rhombohedral CdZn5S6 in No. 160, -1% uniaxial strain along [0001]; DFT-PBEsol; electron effective mass: 0.16 m_e
orthorhombic ZrP2S6 in No. 43; LAK (remark: doubtful); electron effective mass: 2.00 m_e
rhombohedral ordered Sc0.5Al0.5N in No. 166, +1% biaxial strain in the (10-10) plane; r2SCAN+rVV10 (remark: doubtful); electron effective mass: 0.39 m_e
tetragonal ordered Al0.25Sc0.5In0.25N in No. 123; DFT-PBEsol; electron effective mass: 0.27 m_e